First-principles data

* Al2NiFe (space group P4/mmm), Au on the Ni site, substituted fraction x = 1/8: r²SCAN lattice constant a 2.896 Å, lattice constant c 5.638 Å, mean distance from the doped site to its 14 nearest neighbours 2.721 Å, change in volume per atom 2.149 %
* GdOs2Si2 (space group I4/mmm), Au substituting for Os, 1 in 10: GGA-PBEsol lattice constant a 4.124 Å, lattice constant c 9.781 Å, mean distance from the doped site to its 4 nearest neighbours 2.503 Å, change in volume per atom 0.530 %
* AlIn3ScN5 (space group Imm2): HSE06 lattice constant a 3.429 Å, lattice constant b 3.430 Å, lattice constant c 23.99 Å, density 5.724 g/cm³, mean distance to the nearest neighbour 2.074 Å, mean distance from Sc to its 4 nearest neighbours 2.089 Å
* AgCu3Al6 (space group P3m1), In substituting for Al (site 4 of 6), 1 in 24: r²SCAN lattice constant a 4.186 Å, lattice constant c 10.22 Å, mean distance from the doped site to its 6 nearest neighbours 2.636 Å, change in volume per atom 1.343 %
* In5GaAs4Sb2 (space group P3m1), Ge substituting for As (site 1 of 4), 1 in 12: r²SCAN lattice constant a 4.367 Å, lattice constant c 21.58 Å, mean distance from the doped site to its 4 nearest neighbours 2.612 Å, change in volume per atom -0.128 %
* Al4GaP4As (space group Cm): r²SCAN lattice constant a 12.92 Å, lattice constant b 3.897 Å, lattice constant c 9.540 Å
* wurtzite CdTe (space group P6_3mc), Pd on the Cd site, substituted fraction x = 1/18: r²SCAN lattice constant a 4.595 Å, lattice constant c 7.605 Å, mean distance from the doped site to its 4 nearest neighbours 2.661 Å, change in volume per atom -1.469 %
* CuRh4Sr2Sb3 (space group P-4m2): r²SCAN lattice constant a 4.411 Å, lattice constant c 10.75 Å
* Al6NP4As (space group Pm), Sb on the P site (site 4 of 4), substituted fraction x = 1/8: r²SCAN lattice constant a 6.580 Å, lattice constant b 3.818 Å, lattice constant c 9.333 Å, mean distance from the doped site to its 4 nearest neighbours 2.522 Å, change in volume per atom 3.457 %
* VO3 (space group C2/m), F on the O site (site 4 of 6), substituted fraction x = 1/24: rVV10 lattice constant a 11.73 Å, lattice constant b 3.664 Å, lattice constant c 10.46 Å, mean distance from the doped site to its 3 nearest neighbours 2.118 Å, change in volume per atom 0.466 %
* BiSbTe3 (space group Pmn2_1): r2SCAN+D3(BJ) lattice constant a 4.293 Å, lattice constant b 13.06 Å, lattice constant c 12.24 Å, density 6.902 g/cm³, mean distance to the nearest neighbour 2.923 Å, mean spacing of the layers 6.531 Å
* In2AgPSe2 (space group I-4m2): HSE06 lattice constant a 4.202 Å, lattice constant c 18.61 Å
* GaIn7Te4Se4 (space group Pm), S on the Se site (site 2 of 4), 25% S doping: r2SCAN+D3(BJ) lattice constant a 7.141 Å, lattice constant b 4.121 Å, lattice constant c 17.26 Å, mean distance from the doped site to its 3 nearest neighbours 2.524 Å, change in volume per atom -1.244 %
* RbZnP (space group P63/mmc), Ge substituting for P, 1 in 18: r²SCAN lattice constant a 4.085 Å, lattice constant c 10.92 Å, mean distance from the doped site to its 3 nearest neighbours 2.409 Å, change in volume per atom 0.723 %
* Rh6CaAs4 (space group P-6m2), Bi on the As site (9-fold site), substituted fraction x = 1/12: r²SCAN lattice constant a 7.305 Å, lattice constant c 3.785 Å, mean distance from the doped site to its 9 nearest neighbours 2.677 Å, change in volume per atom 2.463 %
* AlGa4Pd (space group I4/mcm): r²SCAN lattice constant a 6.390 Å, lattice constant c 9.911 Å